Computed values

Compound; Symmetry; Case; Method; Remark; Quadrupole coupling eQVzz/h of ¹³⁷Ba [MHz]; Net spin on the atom (in its Voronoi cell) [electrons]
monoclinic HfO2; P21/c; Ba on Hf's site next to S on O's site, charge -1, spin 1/2, on the O site with 3 Hf at a mean 2.08 Å, about C1 symmetry, nucleus: Ba with 6 O at 2.36 to 2.61 Å and 1 S at 2.97 Å, part of the defect, 2.97 Å from the atom with the most spin; PBEsol on HSE06 geometries; this charge is never the stable one; 102; 0.026